DFT results

Y3Pd4Ga4 (No. 12)
functional: HSE06
density of states within about 0.4 eV of the Fermi level: 0.441 states/eV per atom

Nb8CN3 (No. 164), neutral C_{N} center (site 2 of 2), 48-atom supercell
functional: LDA
density of states within about 0.4 eV of the Fermi level: 0.428 states/eV per atom